First-principles data

orthorhombic Hf₃Y₃La (Amm2, orthorhombic) by r2SCAN+SOC → density of states within about 0.4 eV of the Fermi level 1.337 states/eV per atom
triclinic Nb₅TaAsP₅ (P1, triclinic), point defect Pb(As), 1 out of 4 by r2SCAN+SOC (remark: doubtful: it includes the strain energy of another functional's geometry) → substitution energy 3.57 eV
PdCu4 (P42/m), Li substituting for Cu (site 2 of 4), 1 in 32 by r2SCAN meta-GGA → substitution energy -0.48 eV
tetragonal Ag₄CoSc₅(1 1 0) surface (P4/mmm, tetragonal), thickness t = 6.9 Å by DFT-LDA (remark: doubtful) → net moment 0.00 μB/atom
monoclinic AlInScN₃ (C2/c, monoclinic) by DFT (PBEsol) → shear modulus (Hill average) 131.6 GPa, Young's modulus (Hill average) 326.2 GPa, Poisson's ratio (Hill average) 0.239, longitudinal speed of sound in a polycrystal 8.078 km/s, transverse speed of sound in a polycrystal 4.728 km/s
Ti10VSb5 (C2), neutral V-on-Sb antisite (next to 10 Ti), 32-atom cell by r2SCAN meta-GGA → density of states within about 0.4 eV of the Fermi level 0.933 states/eV per atom
Ba5Nb4O15 (P-3m1), Sc substituting for Nb (3-fold site), 1 in 4 by r2SCAN meta-GGA → substitution energy 3.71 eV
BaZnO2 (Pna21), (100) surface, 6.3 Å film by HISS → calculated smallest direct gap 3.787 eV
WMo11 (Immm), neutral Mo vacancy (site 3 of 5), 24-atom cell by r2SCAN+SOC → density of states within about 0.4 eV of the Fermi level 0.639 states/eV per atom
tetragonal Al₄ScY₅ (P4/mmm, tetragonal) by DFT (PBEsol) → energy of formation -0.34 eV/atom
BaGeAs (P-6m2), (11-20) surface, 18.3 Å film by optB88-vdW → density of states within about 0.2 eV of the Fermi level 0.265 states/eV per atom
ferroelectric TaLiO₃ (R3c, rhombohedral), point defect Ge(O), 1 out of 24 by r2SCAN0 → calculated widest gap near the Fermi level 3.229 eV, calculated gap between filled and empty levels 2.221 eV; vs lab value: undoped TaLiO3 (R3c): band gap = 4.6 eV